Simulation summary

GaAl5N5P (Cm), neutral N vacancy (site 5 of 5), 36-atom cell, from the pure elements by DFT (r2SCAN) -> formation energy E_f 5.4 eV
In6TeS2Se3 (Cm), neutral Te on the S site (site 2 of 2), 36-atom supercell, elemental reference states by rVV10 -> formation energy E_f 0.8 eV
HfMn4Ga (F-43m), neutral Hf vacancy, 24-atom supercell, elemental reference states by SevenNet-l3i5 (machine-learned potential) -> formation energy E_f 3.0 eV
SrPdRhGe2 (P4/nmm), neutral N in an interstitial position, 30-atom supercell, elemental reference states by hybrid DFT (HSE06) (remark: doubtful: it includes the strain energy of another functional's geometry) -> formation energy E_f 1.2 eV
PtNi2Sn4 (R-3m), neutral Pt on the Sn site (10-fold site), 28-atom supercell, elemental reference states by PET-MAD-S 1.6 (machine-learned potential) -> formation energy E_f 0.1 eV
Ta2PdC (R-3m), neutral Pd vacancy, 28-atom cell, from the pure elements by PET-OMat-S (machine-learned potential) -> formation energy E_f 2.4 eV
Ga2Al3P5 (I-4m2), neutral Ga on the Al site (site 2 of 2), 50-atom supercell, elemental reference states by MACE-MPA-0 (machine-learned potential) -> formation energy E_f 0.4 eV
Pt6AuIn (P4/mmm), neutral Pt on the In site, 32-atom supercell, elemental reference states by PET-OMat-S (machine-learned potential) -> formation energy E_f 1.4 eV